[r2SCAN+rVV10//rev-vdW-DF2] reaction Mo((CH3)3CN)2(N(CH3)2)2* → Mo((CH3)3CN)(N(CH3)2)2* + (CH3)3CN* on Mo(321) precovered with 5.4 CO per nm², surface cell area 1.67 nm² (remark: the same calculation in rev-vdW-DF2 missed its lab check on clean surfaces' barriers; the barrier may be far too high, as the path may not begin at the reactant's lowest pose; the layer rearranges into a higher form than its reference, and a lower one may exist; the clean surface's value is doubtful): transition-state energy relative to that on the clean surface, both referenced to the gas phase = 2.06 eV